Simulation summary

At the r2SCAN level, SnAsI (Pnma) shows a hole effective mass in the lightest direction of 0.39 m0, a highest hole effective mass in any crystal direction of 2.52 m0, a valence-band DOS effective mass of 1.63 m0, a splitting between the top two valence bands at the VBM of 0.44 eV, a minimum splitting between the top two valence bands near the VBM of 0.00 eV and a depth of the highest opposite-spin valence state below the valence band maximum of 0.00 eV.
At the a calculation of effective masses (r²SCAN on HSE06's structure, without spin-orbit coupling) level, SnSrO3 (Imma, no. 74) shows a hole effective mass in the lightest direction of 1.39 m0, a highest hole effective mass in any crystal direction of 2.90 m0, a splitting between the top two valence bands at the VBM of 0.54 eV, a smallest splitting between the lowest and next conduction bands near the conduction band minimum of 3.74 eV and a minimum splitting between the top two valence bands near the VBM of 0.15 eV.
According to a calculation of effective masses (r²SCAN on HSE06's structure, without spin-orbit coupling), Cd2YSbO6 (R3, no. 146) has a hole effective mass in the lightest direction of 3.43 m0, a highest hole effective mass in any crystal direction of 6.75 m0, a splitting between the top two valence bands at the VBM of 0.24 eV, a smallest splitting between the lowest and next conduction bands near the conduction band minimum of 3.62 eV and a minimum splitting between the top two valence bands near the VBM of 0.00 eV.
At the a calculation of effective masses (r²SCAN on HSE06's structure, without spin-orbit coupling) level, Ba2AlSbO6 (Fm-3m) shows a hole effective mass in the lightest direction of 1.80 m0, a highest hole effective mass in any crystal direction of 1.80 m0, a splitting between the top two valence bands at the VBM of 0.00 eV, a smallest splitting between the lowest and next conduction bands near the conduction band minimum of 3.31 eV, a minimum splitting between the top two valence bands near the VBM of 0.00 eV and a splitting between the spin-up and spin-down conduction band minima of 0.00 eV.
According to a calculation of effective masses (r²SCAN on HSE06's structure, without spin-orbit coupling), SnSr3SeS3 (Cm, no. 8) has a hole effective mass in the lightest direction of 0.11 m0, a highest hole effective mass in any crystal direction of 5.99 m0, a splitting between the top two valence bands at the VBM of 2.06 eV, a smallest splitting between the lowest and next conduction bands near the conduction band minimum of 0.14 eV, a minimum splitting between the top two valence bands near the VBM of 1.94 eV and a splitting between the spin-up and spin-down conduction band minima of 0.00 eV.
According to a calculation of effective masses (r²SCAN on HSE06+D3's structure, without spin-orbit coupling), SbSeI (Pnma, no. 62) has a hole effective mass in the lightest direction of 0.75 m0, a highest hole effective mass in any crystal direction of 1.23 m0, a splitting between the top two valence bands at the VBM of 0.09 eV, a smallest splitting between the lowest and next conduction bands near the conduction band minimum of 0.00 eV and a minimum splitting between the top two valence bands near the VBM of 0.00 eV.
At the a calculation of effective masses (r²SCAN on HSE06+D3's structure, without spin-orbit coupling) level, SnGeI4 (P2/m, no. 10) shows a hole effective mass in the lightest direction of 0.64 m0, a highest hole effective mass in any crystal direction of 1.84 m0, a splitting between the top two valence bands at the VBM of 0.96 eV, a smallest splitting between the lowest and next conduction bands near the conduction band minimum of 0.43 eV, a minimum splitting between the top two valence bands near the VBM of 0.44 eV and a splitting between the spin-up and spin-down conduction band minima of 0.00 eV.
According to a calculation of effective masses (r²SCAN on HSE06's structure, without spin-orbit coupling), Ruddlesden-Popper Ba2SnO4 (I4/mmm) has a hole effective mass in the lightest direction of 1.66 m0, a highest hole effective mass in any crystal direction of 2.61 m0, a splitting between the top two valence bands at the VBM of 0.72 eV, a smallest splitting between the lowest and next conduction bands near the conduction band minimum of 1.06 eV and a minimum splitting between the top two valence bands near the VBM of 0.15 eV.
At the a calculation of effective masses (r²SCAN on HSE06's structure, without spin-orbit coupling) level, SnGeO4 (I-4, no. 82) shows a hole effective mass in the lightest direction of 9.20 m0, a highest hole effective mass in any crystal direction of 13 m0, a splitting between the top two valence bands at the VBM of 0.20 eV, a smallest r²SCAN direct gap between the first and second conduction bands near the band edge of 4.98 eV and a minimum splitting between the top two valence bands near the VBM of 0.00 eV.
At the r2SCAN level, CuZn4PS3 (P3m1) shows a hole effective mass in the lightest direction of 0.18 m0, a valence-band DOS effective mass of 1.12 m0, a splitting between the top two valence bands at the VBM of 0.00 eV, a minimum splitting between the top two valence bands near the VBM of 0.00 eV and a depth of the highest opposite-spin valence state below the valence band maximum of 0.00 eV.
At the a calculation of effective masses (r²SCAN on HSE06's structure, without spin-orbit coupling) level, SnO (Pbca, no. 61) shows a hole effective mass in the lightest direction of 0.44 m0, a highest hole effective mass in any crystal direction of 3.24 m0, a splitting between the top two valence bands at the VBM of 0.76 eV, a smallest splitting between the lowest and next conduction bands near the conduction band minimum of 0.26 eV, a minimum splitting between the top two valence bands near the VBM of 0.33 eV and a splitting between the spin-up and spin-down conduction band minima of 0.00 eV.
According to a calculation of effective masses (r²SCAN on HSE06's structure, without spin-orbit coupling), Ca5Sb2O2 (I4/mmm) has a hole effective mass in the lightest direction of 0.44 m0, a highest hole effective mass in any crystal direction of 2.59 m0, a splitting between the top two valence bands at the VBM of 0.00 eV, a smallest splitting between the lowest and next conduction bands near the conduction band minimum of 0.78 eV, a minimum splitting between the top two valence bands near the VBM of 0.00 eV and a larger of the average electron and hole effective masses in r2SCAN of 0.61 m0.